DFT results

Crystal; Symmetry; Case; Method; Vacuum work function [eV]
PtGeSb; P21/c; (010) surface, 9.7 Å film; PBEsol; 4.76
PdIn(001); P2₁3, cubic; d_slab = 7.8 Å; LDA; 4.51
delafossite SmCuO₂(11-20); -; d_slab = 3.6 Å; PBEsol+SOC; 3.84
Hf₂S₃(010); C2/m, monoclinic; d_slab = 10.6 Å; WC; 3.96